First-principles data

1. Nb$_{3}$Al (triniobium aluminide) (Pm$\bar{3}$n, No. 223), random substitution of aluminum by niobium, 6.2 defects per 100 lattice sites, i.e. 25% of the Al sublattice, static lattice, directionally averaged: PBEsol + Kubo-Greenwood (remark: may be somewhat high, as the method gives the perfect crystal a resistivity too) residual resistivity ρ$_{0}$ 59.8 uOhm cm, residual resistivity per unit defect concentration 9.6 μΩ cm per % of sites
2. sapphire (aluminium oxide), Ta interstitial (Ta$_{i}$), net charge +2, spin state S = 1/2, defect symmetry ~Ci: DD-PBE0 on HSE06 geometries (remark: this charge is never the stable one) summed spin population Σρ(Al) 0.04 electrons, summed spin population Σρ(O) 0.27 electrons, summed spin population Σρ(Ta) 0.69 electrons
3. (2×2) phase of fcc-site O on Ir(111) at 1/4 ML coverage, C atom (bonded to 2 H, N and C; one of 2 alike) of intact adsorbed HNEt2, at a coverage of 0.98/nm²: PBEsol ΔSCF on r2SCAN+rVV10 geometries (remark: not checked against measurements) core-level C 1s binding-energy shift (relative to C bonded to 2 H, N and C in gaseous HNEt2, after adding the adsorbate-free surface's work function) -0.51 eV
4. zinc-blende InP (F-43m), P on In's site, net spin 0 μB at charge +2 and 1 μB at charge +1: DD-r2SCAN mass-weighted lattice relaxation ΔQ between the +2 and +1 charge states 3.87 amu^½ Å, max. atomic displacement, +2/+1 0.31 Å
5. amorphous Ti$_{35}$Al$_{15}$N$_{50}$ with one Ti atom replaced by B, unweighted average over sites: RPBE on r2SCAN geometries (remark: not checked against measurements; a learned potential made the glass; some hops differ from the host atom's; only 2 sites gave a value; sites were chosen for an easy hop of the host's atom) binding energy to a neighboring Ti vacancy (positive = attractive) 0.45 eV
6. monoclinic gallia, Li–Zn defect pair (Li$_{Ga}$–Zn$_{Ga}$), charge 0, spin 1/2, on the Ga site with 4 O at a mean 1.84 Å and the Ga site with 4 O at a mean 1.84 Å, about C1 symmetry, nucleus: Ga with 6 O at 1.96 to 2.09 Å, 3.28 Å from the atom with the most spin: r2SCAN on HSE06 geometries (remark: the sign means little, as η is near 1) ⁶⁹Ga quadrupole coupling constant -13.0 MHz
7. cyclo[C(C)CHCHCHCH] adsorbed on Si-terminated HfSi(210) (axes b < c < a): rev-vdW-DF2 sum of net atomic Bader charges over the adsorbate -1.74 e, work function change upon adsorption at one adsorbate per 1.07 nm² -0.22 eV, highest harmonic wavenumber of the adsorbate 3145 cm⁻¹
8. the reaction Co(iPr-dad)2* → Co(CH3CH(CH3)NCHCNCH(CH3)CH3)(iPr-dad)* + H* on Si-terminated CoSi2(111) precovered with 16.1 Si per nm², 1.49 nm² cell, iPr-dad: 1,4-diisopropyl-1,4-diazabutadiene: optB88-vdW//rev-vdW-DF2 (remark: the same calculation in rev-vdW-DF2 missed its lab check on clean surfaces' barriers; the barrier may be too high, as the path starts above the reactants' lowest state) barrier height from the adsorbed reactant to the transition state 1.10 eV, transition-state level on the energy profile, with the gas-phase reactant as zero -0.70 eV
9. GaN (gallium(III) nitride), Cd–Cd defect pair (Cd$_{Ga}$–Cd$_{Ga}$), charge +1, spin 3/2, about C1 symmetry, nucleus: Cd with 4 N at 2.12 to 2.23 Å, part of the defect, 2.17 Å from the atom with the most spin: PBEsol on HSE06 geometries Voronoi spin population of the atom 0.065 electrons
10. amorphous Si$_{2}$N$_{2}$O with 1.7 × 10¹⁴ NH$_{2}$/cm², 3.4 × 10¹⁴ OH/cm² and 3.4 × 10¹⁴ NH/cm², etch step (*N)(*O)2Si(NH2) + HCl(g) → (*N)(*O)2SiCl + NH3(g) (HCl replacing NH2), reacting Si: initial d(Si-O) = 1.63, 1.64 Å, d(Si-N) = 1.71, 1.72 Å, 1.71 Å bond broken, 1.18 nm² supercell: r2SCAN+rVV10 (remark: this method missed its lab check on barriers; a higher saddle may lie on the way; a proton is already shared or passed in the adsorbed state; its edge-sharing tetrahedra may be unusually reactive; one patch of a glass that a learned potential made; one site of one small amorphous model; the saddle covers only a later part of the step; the surface is metastable, as it has a lower form) E(TS) − E(adsorbed reactants) 0.68 eV
11. baddeleyite-type hafnium dioxide, Nb–Sr defect pair (Nb$_{Hf}$–Sr$_{Hf}$), charge -2, spin 1/2, about C1 symmetry, nucleus: Sr with 7 O at 2.29 to 2.47 Å, part of the defect, 3.31 Å from the atom with the most spin: r2SCAN on HSE06 geometries nuclear quadrupole coupling constant of ⁸⁷Sr 41.7 MHz, Voronoi spin population of the atom 0.000 electrons
12. 4H-carborundum, O–S defect pair (O$_{C}$–S$_{C}$), most favourable atomic arrangement for each defect charge: HSE06 hybrid DFT (remark: not checked against measurements) relaxation volume in charge state +2 with the Fermi level at the valence band maximum 10.4 Å³, V$_{rel}$ (q = +2, E$_{F}$ = CBM) 11.2 Å³, gradient of formation energy against tensile biaxial strain, (001) plane, charge +2, p-type limit (E$_{F}$ at VBM) -337 meV/%, strain derivative of the defect formation energy for uniaxial stress along [100] (tensile strain positive), charge state +2, E$_{F}$ at the VBM, minimum over defect orientations -266 meV/%, upper limit over orientations of the formation energy vs. tensile strain slope, uniaxial stress along [100], charge +2, Fermi energy at the valence band edge -47 meV/%